Computed values

When BaPbSn$_2$O$_6$ (space group Amm2, No. 38) ((001) in-plane biaxial strain of -0.5%) is calculated with r²SCAN, the cell parameter a is 4.108 Å, the unit-cell edge length b is 8.214 Å, the c is 8.243 Å, the crystallographic density D$_x$ is 8.095 g/cm3, the average nearest-neighbor distance is 2.172 Å and the min. Ba–1NN distance is 2.831 Å.